First-principles data

With PBEsol, we obtain for the (010) surface of potassium silver gold sulfide (K2AgAuS2) [C2/m, #12] (t_film = 12.6 Å) a surface energy σ of 0.19 J/m².
Calculations on the (110) surface of La-Ag-Cu compound La2AgCu [Pmc21, #26] (t_film = 11.0 Å) with BEEF-vdW (remark: doubtful: it includes the strain energy of another functional's geometry) yield a surface energy σ of 0.96 J/m².
With PET-OMat-S (machine-learned potential), we obtain for Mo2RuNi [I4/mmm] a bulk modulus K of 254 GPa.
Calculations on Sb substituting for Ni (site 1 of 2) in CsNiF3 [R3m] (1 in 6) with r²SCAN+rVV10 (remark: doubtful: the moment doesn't fit the electron count, so bands are partly filled on this k-mesh) yield a net μ_spin per cell of 1.998 μB and a largest atomic spin magnetic moment of 1.734 μB.
With r²SCAN+SOC, we obtain for the (010) ordered In0.5Ga0.5P surface [Cm, #8] (t_film = 8.0 Å) an electron affinity (EA) of 3.95 eV.
With PBEsol, we obtain for HgZn2SSe2 [I-4m2, #119] a ΔEf of -0.54 eV atom⁻¹.
Calculations on TbZrSb [I4/mmm] with HSE06 yield a theoretical bandgap energy of 0.00 eV.
With LDA+U+SOC, we obtain for CmO [Fm-3m, #225] (remark: not the ground state; doubtful) a N(E) within ~0.4 eV of EF of 0.446 states/eV per atom.